DFT results

Within GFN1-xTB (tight binding), GeSi7 (space group R3) (biaxially strained by -1% in the (0001) plane) is found to have a DOS near EF (about ±0.2 eV) of 0.131 states/eV per atom, an E_strained − E_unstrained of 1.891 meV per atom and an avg. in-plane stress (+ = tension) of -1.395 GPa.
Within GGA-PBE, TaWO5 (space group Amm2) (+4.5% biaxial strain in the (100) plane) is found to have a DOS near EF (about ±0.2 eV) of 0.360 states/eV per atom.
beta′-AgZn (space group Pm-3m) (under uniaxial strain of -0.5% in the [111] direction) was studied in WC, where its DOS near EF (about ±0.2 eV) equals 0.250 states/eV per atom and its avg. Fermi velocity vF equals 14.01 10⁵ m/s.
Ag2In (space group P63/mmc) was studied in PBE+SOC, where its DOS near EF (about ±0.2 eV) equals 0.260 states/eV per atom.